Simulation summary

* C1 N2 Zn1 [#122]: HSE06 hole Fermi surface complexity factor (HSE06) 7.3, smallest principal hole effective mass (HSE06) 1.04 m₀, maximum effective mass of holes over all directions with the HSE06 hybrid functional 4.50 m₀, minimum same-k energy spacing between the topmost valence band and the next near the valence band maximum in HSE06 0.05 eV, assured hole Fermi surface complexity factor (HSE06) 6.9, assured DOS mass m_d* for holes from HSE06 7.04 m₀
* As1 Ba1 Cd1 F1 [#129]: HSE06 hole Fermi surface complexity factor (HSE06) 2.6, smallest principal hole effective mass (HSE06) 0.37 m₀, minimum same-k energy spacing between the topmost valence band and the next near the valence band maximum in HSE06 0.18 eV, assured hole Fermi surface complexity factor (HSE06) 2.6, assured DOS mass m_d* for holes from HSE06 1.04 m₀
* ordered CdTe₀.₂₅Se₀.₇₅ [#25]: HSE06 hole Fermi surface complexity factor (HSE06) 1.3, smallest principal hole effective mass (HSE06) 0.20 m₀, maximum effective mass of holes over all directions with the HSE06 hybrid functional 2.26 m₀, minimum same-k energy spacing between the topmost valence band and the next near the valence band maximum in HSE06 0.09 eV, assured hole Fermi surface complexity factor (HSE06) 1.3, assured DOS mass m_d* for holes from HSE06 0.56 m₀
* Cd2 S3 Zn1 [#44]: HSE06 hole Fermi surface complexity factor (HSE06) 1.4, smallest principal hole effective mass (HSE06) 0.49 m₀, maximum effective mass of holes over all directions with the HSE06 hybrid functional 1.60 m₀, minimum same-k energy spacing between the topmost valence band and the next near the valence band maximum in HSE06 0.02 eV, assured hole Fermi surface complexity factor (HSE06) 1.4, assured DOS mass m_d* for holes from HSE06 1.03 m₀